Calculated properties

Calculations on GaAl2As3 (P3m1, trigonal) (biaxially strained by -2% in the (11-20) plane) with r2SCAN yield a ΔE vs. the undeformed cell of 9.663 meV/atom and an average of the two in-plane principal stresses (tension taken as positive) of -3.376 GPa.